Simulation summary

| Crystal | Space group | Case | Method | Result |
|---|---|---|---|---|
| hcp Ru | - | [112̄0] axis strained by +3%, remaining dimensions unchanged | rSCAN | density of states N(E) averaged over approximately E_F ± 0.2 eV 0.802 states/eV per atom; Fermi velocity averaged over the Fermi surface 6.513 10⁵ m/s |
| GaNiTa | No. 189 | - | DFT (PBEsol) | density of states N(E) averaged over approximately E_F ± 0.2 eV 0.467 states/eV per atom; isotropic shear modulus μ (Hill approximation) 90.60 GPa; isotropic Young's modulus in the Voigt–Reuss–Hill (VRH) scheme 237.2 GPa; elastic stiffness coefficient c11 314.9 GPa; elastic stiffness coefficient c12 130.9 GPa; elastic stiffness coefficient c13 175.1 GPa |